Simulation summary

Compound  Space group  System  Functional  Remark  Result  expt.
V2FePt3  Cmmm  (010) surface, 22.6 Å film  r2SCAN+rVV10  not the ground state; doubtful  density of electronic states g(E) within roughly 0.2 eV on either side of the Fermi level 0.790 states/eV per atom; spin polarization near the Fermi level 13.45 %; maximum local spin moment 3.159 μB  -
Cs$_2$Y$_2$S$_3$Te  P3m1, #156  (11$\bar{2}$0) slab, slab thickness = 10.3 Å  HSE  -  theoretical energy gap 2.40 eV  -
InGa$_3$Al$_2$Te$_6$  Cm, #8  -  SevenNet-l3i5+D3(BJ) (machine-learned potential)  -  bulk elastic modulus 25 GPa  -
UMoC$_2$  Pnma, #62  (100) slab, slab thickness = 11.2 Å  PBEsol+D3(BJ)-ATM+SOC  doubtful: it includes the strain energy of another functional's geometry  surface energy per unit area 4.25 J m⁻²  -
Au3Zn  P-6m2  -  GGA-PBEsol  -  heat of formation -0.09 eV atom⁻¹  -
La$_2$YO$_3$  P$\bar{3}$m1, #164  neutral vacancy on the lanthanum sublattice, periodic cell with 24 atoms  vdW-DF-cx  -  density of electronic states g(E) within roughly 0.4 eV on either side of the Fermi level 0.374 states/eV per atom  -
blue gold (AuIn$_2$)  -  substitutional titanium on the gold site, on 1 of 8 sublattice sites  HISS  -  density of electronic states g(E) within roughly 0.4 eV on either side of the Fermi level 0.352 states/eV per atom  -
ordered chalcopyrite zinc tin diphosphide  -  substitutional niobium on the tin site, on 1 of 8 sublattice sites  HSE  doubtful  theoretical largest energy gap near the Fermi level 0.660 eV  undoped ZnSnP2 (I-42d): band gap = 1.45 eV (298 K)
AuSnBi  P3m1  (11-20) surface, 6.3 Å film  HSE  -  density of electronic states g(E) within roughly 0.2 eV on either side of the Fermi level 0.352 states/eV per atom  -
Hf$_2$ZrTiSe$_8$  P2/m, #10  sheet, 2L  HSE06+D3  -  theoretical energy gap 0.81 eV  -
Ba$_2$SrLu$_4$O$_9$  R3, #146  -  HSE  -  theoretical energy gap 5.11 eV  -
Cu$_4$AlGa$_3$Se$_2$Te$_6$  P1, #1  -  sX-LDA  -  theoretical energy gap 0.60 eV  -
CuTi$_2$Te$_4$  I4$_1$/amd, #141  -  PBEsol+DMFT  -  largest persistent d-electron local moment in the paramagnet 0.354 μB; maximum equal-time d-shell moment 1.583 μB  -
Ag$_2$AuGaF$_6$  C2/m, #12  -  WC  doubtful: it includes the strain energy of another functional's geometry  heat of formation -1.54 eV atom⁻¹  -
SnPt$_2$S$_2$Se$_4$  C2/m, #12  sheet, layer count 1  rVV10  -  theoretical energy gap 1.35 eV  -
niobium tetratelluride  P4/mcc, #124  -  LDA  -  theoretical energy gap 0.00 eV  band gap = 0 eV (metallic, no gap)